With r2SCAN+rVV10, we obtain for distorted cubic TaN(100), bare, with adsorbed NF3 (coverage 0.65 per nm², reacted: split into N (on Ta) and 3 × F (on Ta), 3 F-N bonds opened) (remark: the thin slab distorts; the surface is metastable, as it has a lower form) a shortest bond from adsorbate N to surface Ta of 1.83 Å and a shortest bond from adsorbate F to surface Ta of 1.88 Å.